{"compound": "Pca2_1 HfO2 (100) slab in vacuum (2 cation layers)", "system": "top and bottom surfaces each losing 2 O per 25 Å² cell and gaining 2 F per O lost, polar direction c", "method": "r2SCAN+rVV10", "remark": "not checked against measurements", "tensile surface stress along the 5.01 Å in-plane lattice vector (compression negative) [N/m]": 0.46, "surface stress component perpendicular to the 5.01 Å axis (positive in tension) [N/m]": -0.46, "surface shear stress magnitude along the 5.01 Å cell vector [N/m]": 0.59}